r²SCAN+SOC gives Zr substituting for Ta (12-fold site) in Ta3B2 [P4/mbm] (1 in 24) (remark: doubtful: the average over energy may be far from the value at the Fermi level itself, and can even change the other way) a density of states within about 0.4 eV of the Fermi level of 0.299 states/eV per atom.

DFT-r2SCAN predicts that a neutral chromium vacancy defect (v_{Cr}) (14-fold site) in RhCr8 [I4/mmm, No. 139] (27-atom cell) has a density of states within about 0.4 eV of the Fermi level of 0.915 states/eV per atom.

vdW-DF-C09 predicts that a tellurium-on-selenium substitution (Te_{Se}) (site 1 of 3) in Zr4MgSe8 [C2/m, No. 12] (1 in 16) has a density of states within about 0.4 eV of the Fermi level of 0.418 states/eV per atom.

DFT-r2SCAN gives Au substituting for Pt in Pt2CuAl2 [P4/mbm] (1 in 12) a density of states within about 0.4 eV of the Fermi level of 0.242 states/eV per atom.

DFT (LDA) predicts that a neutral yttrium vacancy defect (v_{Y}) in GaInYLa [P4mm, No. 99] (32-atom cell) has a density of states within about 0.4 eV of the Fermi level of 0.668 states/eV per atom.

DFT-PBEsol predicts that a neutral Y-on-Sc antisite (site 1 of 3) in YSc3Cu4 [P4/mmm] (32-atom cell) has a density of states within about 0.4 eV of the Fermi level of 0.794 states/eV per atom.

DFT (LDA) gives AgMgCa4 [P4/mmm, No. 123] a density of states within about 0.4 eV of the Fermi level of 0.928 states/eV per atom.

DFT-HSE06 predicts that a neutral strontium vacancy defect (v_{Sr}) (4-fold site) in InZnSr4 [P4/mmm, No. 123] (24-atom cell) (remark: doubtful: a label or description may not fit the structure that was computed) has a density of states within about 0.4 eV of the Fermi level of 0.676 states/eV per atom.

vdW-DF3-opt1 predicts that Ru2RhCo2Al5 [P1] has a density of states within about 0.4 eV of the Fermi level of 0.493 states/eV per atom.

DFT (LDA) gives a neutral silver vacancy defect (v_{Ag}) in In2AgMg9 [P4/mmm, No. 123] (48-atom cell) a density of states within about 0.4 eV of the Fermi level of 0.389 states/eV per atom.

DFT-PBEsol gives LaY4Se5 [R-3m] a density of states within about 0.4 eV of the Fermi level of 0.494 states/eV per atom.

r²SCAN+rVV10 predicts that a neutral yttrium vacancy defect (v_{Y}) (site 2 of 2) in MoY3C3 [Cmcm, No. 63] (28-atom cell) has a density of states within about 0.4 eV of the Fermi level of 0.264 states/eV per atom.

HSE12 predicts that neutral antisite magnesium on the zirconium sublattice (Mg_{Zr}) in AgPdZrMg [F-43m, No. 216] (32-atom cell) has a density of states within about 0.4 eV of the Fermi level of 0.482 states/eV per atom.

DFT-PBEsol predicts that Mo substituting for Si in Ni3Si [Pm-3m] (1 in 8) has a density of states within about 0.4 eV of the Fermi level of 0.589 states/eV per atom.

HISS predicts that Ni substituting for Cr in A15 Cr3Rh [Pm-3n] (1 in 24) (remark: doubtful: the cells may differ in a second way, such as a distortion that only some of them made, so their differences needn't come from the stated change) has a density of states within about 0.4 eV of the Fermi level of 0.556 states/eV per atom.

DFT-r2SCAN gives Ni substituting for Al in BaLaAl2Ge2 [P-3m1] (1 in 8) a density of states within about 0.4 eV of the Fermi level of 0.431 states/eV per atom.

r²SCAN+SOC gives a zinc-on-gallium substitution (Zn_{Ga}) (8-fold site) in Ga3PdPt4Sr2 [P-4m2, No. 115] (1 in 12) a density of states within about 0.4 eV of the Fermi level of 0.384 states/eV per atom.

DFT (LDA) predicts that ZnRh3La2 [R-3m, No. 166] has a density of states within about 0.4 eV of the Fermi level of 0.475 states/eV per atom.

HISS gives Mo2NbSe2Te4 [P3m1, No. 156] a density of states within about 0.4 eV of the Fermi level of 0.393 states/eV per atom.

HISS gives Mo substituting for Bi in Cu3BiS4 [Pmn21] (1 in 4) a density of states within about 0.4 eV of the Fermi level of 0.330 states/eV per atom.

SG4 predicts that Al3Ga3Y2 [R-3m, No. 166] has a density of states within about 0.4 eV of the Fermi level of 0.356 states/eV per atom.

DFT-PBEsol gives a neutral Ti interstitial in ScTi3 [P63/mmc] (24-atom cell) a density of states within about 0.4 eV of the Fermi level of 1.243 states/eV per atom.

TM predicts that a germanium-on-cobalt substitution (Ge_{Co}) in delafossite CoPtO2 (1 in 7) has a density of states within about 0.4 eV of the Fermi level of 0.395 states/eV per atom.

r²SCAN+D4 gives a neutral nitrogen vacancy defect (v_{N}) (site 1 of 4) in AlGa2N2As [Pm, No. 6] (24-atom cell) a density of states within about 0.4 eV of the Fermi level of 0.159 states/eV per atom.

r²SCAN+rVV10 gives an iron-on-nickel substitution (Fe_{Ni}) in Heusler AlNi2V (1 in 16) (remark: doubtful) a density of states within about 0.4 eV of the Fermi level of 0.913 states/eV per atom, a spin polarisation near the Fermi level of 1.33 %, a net spin moment of the cell of 3.217 μB and a largest spin moment on one atom of 2.062 μB.

MVS predicts that Mo2NbSi6 [C222, No. 21] has a density of states within about 0.4 eV of the Fermi level of 0.238 states/eV per atom.

DFT-PBEsol gives a neutral indium vacancy defect (v_{In}) in MnCuIn2S4 [I-42m, No. 121] (32-atom cell) a density of states within about 0.4 eV of the Fermi level of 0.224 states/eV per atom, a spin polarisation near the Fermi level of -67.04 %, a net spin moment of the cell of 19.25 μB and a largest spin moment on one atom of 3.987 μB.

DFT-r2SCAN predicts that neutral antisite palladium on the lanthanum sublattice (Pd_{La}) in PdRuLa2 [Fm-3m, No. 225] (32-atom cell) has a density of states within about 0.4 eV of the Fermi level of 0.621 states/eV per atom.

DFT-r2SCAN predicts that a potassium-on-strontium substitution (K_{Sr}) in InPd4Sr [F-43m, No. 216] (12.5% K) has a density of states within about 0.4 eV of the Fermi level of 0.432 states/eV per atom.

DFT-HSE06 predicts that a cadmium-on-indium substitution (Cd_{In}) in Bi2In2Cu [C2/c, No. 15] (1 in 12) has a density of states within about 0.4 eV of the Fermi level of 0.337 states/eV per atom.

DFT (LDA) gives a titanium-on-cobalt substitution (Ti_{Co}) in B2 CoSi (6.25% Ti) a density of states within about 0.4 eV of the Fermi level of 0.658 states/eV per atom, a spin polarisation near the Fermi level of -25.24 %, a net spin moment of the cell of 7.068 μB and a largest spin moment on one atom of 0.690 μB.

DFT-PBEsol gives a neutral Sr interstitial in Ba3SrAu4 [Im-3m] (32-atom cell) a density of states within about 0.4 eV of the Fermi level of 0.685 states/eV per atom.